| compound | method | remark | defect segregation energy, E$_{seg}$, from the TaN bulk to the boundary (negative for attraction) [eV] |
|---|---|---|---|
| diffusion of the pair of substitutional Al and a vacancy on Ta sites along the Σ7 (21-30) twin boundary in WC-type TaN | GGA-PBEsol | not checked against measurements; not relaxed in its magnetic state | -1.00 |